DFT results

formula, case, method, remark, result
reaction AlH3(N(CH3)3)* → AlH2(N(CH3)3)* + H* on Al/Co-terminated CoAl(110) precovered with 6.6 Cl per nm², 0.91 nm² surface supercell, RPBE//rev-vdW-DF2, "the layer rearranges into a higher form than its reference, and a lower one may exist", "E_a from the adsorbed reactant 0.07 eV; TS energy vs. gas-phase reactant -1.46 eV; ΔE_a,app (covered − clean), with gas-phase reference states 0.98 eV"
amorphous indium gallium zinc oxide with an atomic ratio of In:Ga:Zn = 2:1:1, "Zn atom (bonded to 4 O; 3.61 Å from the defect) at an O vacancy (charge +2; the missing O was bonded to 3 In and 1 Ga; nearest metals In at 2.2 Å, In at 2.3 Å, Ga at 2.4 Å, In at 2.5 Å and In at 3.3 Å)", r²SCAN, "not checked against measurements; a learned potential made the glass; without the cell's charged background, about 0.2 eV higher per unit of positive charge; with the core hole its sign may differ", "Zn 1s binding energy shift in the initial-state approximation, relative to the Zn mean in the pristine film -0.17 eV; initial-state chemical shift of the Zn 1s XPS binding energy from the same atom's defect-free value 0.26 eV"
"indium gallium oxide (amorphous, 1 In per 5 Ga)", "Ga atom (bonded to 4 O; 3.95 Å from the defect) at an O vacancy (charge 0; the missing O was bonded to 1 In and 2 Ga; nearest metals In at 1.8 Å, Ga at 1.8 Å, Ga at 3.0 Å, Ga at 3.1 Å and Ga at 3.5 Å)", r²SCAN, not checked against measurements; a learned potential made the glass; with the core hole its sign may differ, "Ga 1s binding energy shift in the initial-state approximation, relative to the Ga mean in the pristine film 0.29 eV; initial-state chemical shift of the Ga 1s XPS binding energy from the same atom's defect-free value -0.19 eV"
cleavage of the Si–N bond of the silicon nitride cluster model Si(NH2)3-NH2 by HF in aqueous solution, "associative attack at 1 molar etchant, with 2 more water molecules included explicitly", PBE0-D3(BJ)/SMD//B3LYP-D4, this method missed its lab check, "Gibbs free energy of the reactant complex relative to the separated reactants at 25 °C -8.7 kJ mol⁻¹; Gibbs energy of activation Δ‡G for TS1 measured from the isolated reactants (formation of the Si-F bond, 25 °C) 9.1 kJ mol⁻¹; Gibbs energy change from the separated reactants to the first intermediate (adduct) at 25 °C -47.7 kJ mol⁻¹; Gibbs free energy of the second intermediate (adduct) relative to the separated reactants at 25 °C -47.4 kJ mol⁻¹; ΔG(isolated reactants → transition state 2) for cleavage of the Si–N bond at 25 °C -28.8 kJ mol⁻¹; G_rel of the product complex (25 °C, reference: infinitely separated reactants) -91.1 kJ mol⁻¹"